When the conversion of H₂O₂ and SiH₃(GeH₃) to H₂O and SiH₃(OGeH₃) in an aqueous medium (1 mol dm⁻³ in pure water, undissociated forms, no explicit solvent) is calculated with DLPNO-CCSD(T)/CBS//B3LYP-D4 plus ωB97M-V/SMD solvation (remark: checked against only a few measurements), the Gibbs free energy of reaction at 25 °C is -434.1 kJ/mol. We ran ωB97M-V/SMD//B3LYP-D4 on the conversion of Si(CH₃)(OSiH₃)₃ and S(O)₂(OH)(OOH) to Si(OCH₃)(OSiH₃)₃ and H₂SO₄ in an aqueous medium (1 mol dm⁻³ in pure water, undissociated forms, no explicit solvent) (remark: checked against only a few measurements) and found that its Gibbs free energy of reaction at 25 °C is -344.8 kJ/mol and its change in electronic energy on reaction is -353.2 kJ/mol. We ran ωB97M-V/SMD//B3LYP-D4 on the conversion of CH₃C(O)OOH and GeHF(SiH₃)₂ to CH₃COOH and GeHF(SiH₃)(OSiH₃) in an aqueous medium (1 mol dm⁻³ in pure water, undissociated forms, no explicit solvent) (remark: checked against only a few measurements) and found that its Gibbs free energy of reaction at 25 °C is -447.4 kJ/mol and its change in electronic energy on reaction is -454.5 kJ/mol. We ran r2SCAN-D4/SMD//B3LYP-D4 on the conversion of HF and Si(NH₂)(OSiH₃)₂(NHSiH₃) to SiH₃(NH₂) and SiF(NH₂)(OSiH₃)₂ in an aqueous medium (1 mol dm⁻³ in pure water, undissociated forms, no explicit solvent) (remark: checked against only a few measurements; the continuum hydrates HF too weakly) and found that its Gibbs free energy of reaction at 25 °C is -76.5 kJ/mol. We ran r2SCAN-D4/SMD//B3LYP-D4 on the conversion of NH₂OH and SiF(OH)₂(OSiH₃) to SiF(OH)₂(ONH₂) and SiH₃(OH) in an aqueous medium (1 mol dm⁻³ in pure water, undissociated forms, no explicit solvent) (remark: checked against only a few measurements) and found that its Gibbs free energy of reaction at 25 °C is 17.4 kJ/mol. When the conversion of Cl₂ and Ga(OH)₂(PH₂)(H₂O) to PH₂Cl and GaCl(OH)₂(H₂O) in an aqueous medium (1 mol dm⁻³ in pure water, undissociated forms, no explicit solvent) is calculated with r2SCAN-D4/SMD//B3LYP-D4 (remark: checked against only a few measurements), the Gibbs free energy of reaction at 25 °C is -268.2 kJ/mol. We ran DLPNO-CCSD(T)/CBS//B3LYP-D4 plus ωB97M-V/SMD solvation on the aqueous reaction H3PO4 + Al(OH)2(OAlF2(H2O))(H2O) → P(O)(OH)2(OAlF2(H2O)) + Al(OH)3(H2O) (undissociated molecules at 1 mol/L in pure water, no explicit solvent) (remark: checked against only a few measurements) and found that its Gibbs free energy of reaction at 25 °C is 1.3 kJ/mol. When the reaction HF + Zr(OH)₃(OSi(OH)₃) → SiF(OH)₃ + Zr(OH)₄ in aqueous solution (1 mol dm⁻³ in pure water, undissociated forms, no explicit solvent) is calculated with ωB97M-V/C-PCM//B3LYP-D4 (remark: checked against only a few measurements), the Gibbs free energy of reaction at 25 °C is -19.4 kJ/mol. We ran PBE0-D3(BJ)/SMD//B3LYP-D4 on the conversion of NH₂OH and SiH(SiH₃)₃ to Si(ONH₂)(SiH₃)₃ and H₂ in an aqueous medium (1 mol dm⁻³ in pure water, undissociated forms, no explicit solvent) (remark: checked against only a few measurements) and found that its Gibbs free energy of reaction at 25 °C is -21.9 kJ/mol. When the aqueous substitution reaction between H₃PO₄ and V(O)(OH)₂(OV(O)(OH)₂) yielding V(O)(OH)₂(OP(O)(OH)₂) and V(O)(OH)₃ (1 mol dm⁻³ in pure water, undissociated forms, no explicit solvent) is calculated with ωB97M-V/C-PCM//B3LYP-D4 (remark: checked against only a few measurements), the Gibbs free energy of reaction at 25 °C is 7.9 kJ/mol. We ran LC-ωPBE-D3(BJ)/SMD//B3LYP-D4 on the conversion of H₂O₂ and SiH₂(GeH₃)₂ to SiH₂(OOH)(GeH₃) and GeH₄ in an aqueous medium (1 mol dm⁻³ in pure water, undissociated forms, no explicit solvent) (remark: checked against only a few measurements) and found that its Gibbs free energy of reaction at 25 °C is -31.4 kJ/mol. When the conversion of H₂O and Si(SiH₃)(OSiH₃)₃ to SiH₃(OH) and Si(OH)(SiH₃)(OSiH₃)₂ in an aqueous medium (1 mol dm⁻³ in pure water, undissociated forms, no explicit solvent) is calculated with r2SCAN-D4/SMD//B3LYP-D4 (remark: checked against only a few measurements), the Gibbs free energy of reaction at 25 °C is 6.1 kJ/mol.